First-principles data

ordered Ga0.125Al0.875N (space group Amm2, no. 38), neutral vacancy on the Al sublattice (site 1 of 5), 48 atoms per supercell
functional: r2SCAN
remark: doubtful: the moment doesn't fit the electron count, so bands are partly filled on this k-mesh
net spin moment of the cell: 0.851 μB
largest spin moment on one atom: 0.369 μB

sphalerite-type CdSe, substitutional C impurity at the Se site, 1-in-16 replacement
functional: HSE06
computed widest gap near the Fermi level: 1.105 eV
computed gap between filled and empty levels: 0.000 eV
experiment: undoped CdSe (sphalerite, F-43m): band gap 1.7 eV (300 K, direct)